Computed values

PBEsol gives the (0001) face of MoPb<sub>2</sub> (P6<sub>4</sub>22) (film thickness 7.6 Å) a workfunction of 3.82 eV.
PBEsol predicts that the (10-10) face of FePd (iron palladium) (P6<sub>3</sub>/mmc) (film thickness 4.6 Å) has a workfunction of 4.88 eV.
PW91 predicts that the (010) surface of FeB-type TiSi (Pnma) (9.1 Å film) has a workfunction of 3.71 eV.
PBEsol predicts that the (111) face of Ag (metallic silver) (film thickness 11.7 Å) has a workfunction of 4.65 eV. When it is measured, the work function is 4.6 eV (single crystal, (111) face, UPS secondary electron cutoff).
PBE predicts that a (100)-oriented film of BaAl<sub>4</sub> (~9 Å thick) has a workfunction of 3.47 eV.
r2SCAN predicts that the (001) face of TiGeSi (C2/c) (film thickness 4.3 Å) has a workfunction of 3.76 eV.
PBEsol gives the (10-10) surface of LiC6 (P6/mmm) (14.9 Å film) a workfunction of 5.51 eV.
PBE predicts that the (11-20) face of LiNbO<sub>2</sub> (lithium niobite) (P6<sub>3</sub>/mmc) (film thickness 4.4 Å) has a workfunction of 2.96 eV.
PBE predicts that the (11-20) face of Nb<sub>2</sub>CoCuSn<sub>2</sub> (P3m1) (film thickness 4.3 Å) has a workfunction of 4.37 eV.
PBEsol gives the (100) face of TaVN<sub>2</sub> (Imm2) (film thickness 7.1 Å) a workfunction of 4.32 eV.
r2SCAN+rVV10 predicts that a (111) film of YIn3 (about 10 Å thick, with Tl for the outermost In) has a workfunction of 3.95 eV.
RPBE gives a (0001)-oriented film of Co (cobalt metal) (≈8 Å thick, Co → Cu substitution at the outermost Co sites) a workfunction of 4.70 eV.
r2SCAN gives the (010) surface of CrAs (Pnma) (7.2 Å film) a workfunction of 5.04 eV.
PBEsol predicts that the (100) surface of NiSi (Pmmn) (4.4 Å film) has a workfunction of 4.70 eV. In experiments on NiSi (Pnma), the work function is 4.82 eV.
r2SCAN gives the (010) surface of VCoSi (Pnma) (8.8 Å film) a workfunction of 4.77 eV.
PBEsol predicts that the (100) surface of Sr2RuNbO6 (I4/m) (8.4 Å film) has a workfunction of 4.01 eV.
PBEsol gives the (101) surface of Hf2Ge (I4/mcm) (8.2 Å film) a workfunction of 3.63 eV.
PBEsol predicts that a (11-20)-oriented film of PdAu (≈8 Å thick, Au → Zn substitution at the outermost Au sites) has a workfunction of 4.70 eV.
PBE gives the (001) face of ReSTe (F-43m) (film thickness 10.0 Å) a workfunction of 4.60 eV.
r2SCAN gives the (11-20) surface of L11 PtCu (R-3m) (6.8 Å film) a workfunction of 4.60 eV.
LDA predicts that the (110) face of BaFe<sub>2</sub>S<sub>3</sub> (Cmcm) (film thickness 13.2 Å) (remark: doubtful) has a workfunction of 3.31 eV.
PBEsol gives the (11-20) surface of HfZr (P-6m2) (7.9 Å film) a workfunction of 3.19 eV.
WC predicts that the (001) surface of Fe2Si (I4/mmm) (8.8 Å film) has a workfunction of 4.64 eV.
PBE predicts that a 2D form of 1T-titanium(IV) selenide (P-3m1) (N = 3 layers) has a workfunction of 5.34 eV.